Pd9Mn7 in I4/mmm, (110)-plane biaxial strain: +2.4% by BEEF-vdW (remark: not the ground state) => calculated energy gap 0.0 eV